With DFT-PBEsol, we obtain for BaCa3O4 (Cmmm) (remark: without LO-TO splitting) a top optical phonon of 486 cm⁻¹. With DFT-PBEsol, we obtain for Al₂Te₃ (Imm2, no. 44) a volume of 31.1 Å³ per atom. With vdW-DF-cx, we obtain for ZrMoTiTe6 (R3) (remark: doubtful: it includes the strain energy of another functional's geometry) an energy of formation of -0.52 eV per atom. With optB88-vdW, we obtain for HfZrS₃Te (P3m1, no. 156) (biaxially strained by +1.5% in the (0001) plane) a computed band gap of 0.00 eV. Calculations on Rh₅Pb (R32, no. 155) with DFT (r2SCAN) yield a density of states within about 0.2 eV of the Fermi level of 1.647 states/eV per atom, a shear modulus (Hill average) of 55.84 GPa, a Young's modulus (Hill average) of 154.6 GPa, an elastic constant C11 of 313.7 GPa, an elastic constant C12 of 177.6 GPa and an elastic constant C13 of 168.7 GPa. Calculations on BeMgSe₂ (I-42d, no. 122) with DFT-PBEsol yield a long-wavelength refractive index (mean over directions) of 2.355 and a birefringence (extraordinary less ordinary index) of -0.012. With rVV10, we obtain for MgZn₂Cl₆ (C2/m, no. 12) (remark: without LO-TO splitting) a top optical phonon of 317 cm⁻¹. With DFT (r2SCAN), we obtain for Ni₃Zn (Pm-3m, no. 221) (remark: without LO-TO splitting) a top optical phonon of 283 cm⁻¹. Calculations on MgCdZnSe₃ (Cm, no. 8) with DFT-PBEsol (remark: doubtful) yield a mean electronic relative permittivity of 6.445, a mean lattice thermal conductivity at 300 K of 5.977 W/(m K), a mean lattice thermal conductivity at 300 K with a single isotope of each element of 6.135 W/(m K) and a long-wavelength refractive index (mean over directions) of 2.539. With hybrid DFT (HSE06), we obtain for Rb₂Pd₃Se₄ (Fmmm, no. 69) a volume of 28.1 Å³ per atom. Calculations on MgCdPt₂O₆ (R3, no. 146) (lattice parameters set to MgZnPt₂O₆ values) with r²SCANh yield a computed band gap of 2.23 eV. Calculations on Be₃CdZn₂Se₆ (P3m1, no. 156) with DFT-PBEsol yield a static permittivity of 9.2.